Calculations on initially clean diamond(100)-(2×1) with symmetric dimers after adsorption of 15.8 Cl atoms per nm² (periodic surface cell, 1.01 nm² in area) with r2SCAN+rVV10 (remark: a rebuilt layer, which a real surface needn't reach; r2SCAN+rVV10's magnetism here may be an artefact) yield an average Bader charge before modification on lifted surface C bonded to 1 added Cl of 0.03 e, an average Bader atomic charge after the modification, for lifted surface C bonded to 1 of the added Cl of 0.12 e, a C–C distance prior to modification, averaged over the intact back bonds of a lifted surface C that ends up bound to 1 added Cl of 1.507 Å and an average length of the intact C–C back bonds after surface modification, for a lifted surface C bonded to 1 added Cl of 1.409 Å.

With r2SCAN on r2SCAN+rVV10 geometries, we obtain for a Si atom (in ClH2Si; bonded to 2 H and Cl, and to Si of the surface) of reacted SiH2Cl2 (split into ClH2Si (on Si) and Cl (on Si)) on bare Si(111), with adatoms and rest atoms (2×2) (coverage 0.65 per nm²) (remark: the real surface's full reconstruction is left out; other products may be lower) a ground-state q_Bader(Si) of 1.93 e, a Bader charge of Si with the core hole (hole charge included) of 1.03 e and a screening electrons gained by the adsorbate with the core hole (Bader count, which overstates charge transfer) of 0.75.

With DD-r2SCAN, we obtain for a Si vacancy adjacent to a Ga dopant on a Si site in 4H-SiC (at the h site of Si and the k site of Si, spin moment 3 μB in charge state -2 and 2 μB in charge state -3) (remark: the spin is unsure; the pair isn't bound at some charges; such values missed their lab check) a spectral width of the emission at T = 0 K (h⁺ capture, initial q = -3) of 0.39 eV.

With PBE0-D3(BJ)//ωB97X-D3(BJ), we obtain for the reactant complex of the gas-phase protolysis Mo((CH3)3CN)2Cl2 + HCOOH → Mo((CH3)3CN)2(HCOO)Cl + HCl (spin-zero state) (remark: not checked against measurements) an enthalpy relative to the separated reactants at 298 K of -39.3 kJ mol⁻¹.